Calculated properties

Ca9In3N2 (P-3m1), neutral vacancy on the nitrogen sublattice, supercell of 28 atoms
functional: PBEsol
average DOS within approximately ±0.4 eV of the Fermi level: 0.829 states/eV per atom

Rh3Ni (1 1 0) (Pmmm), 6.5 Å thick film
functional: PET-OMat-S (machine-learned potential)
specific surface energy: 2.0 J/m^2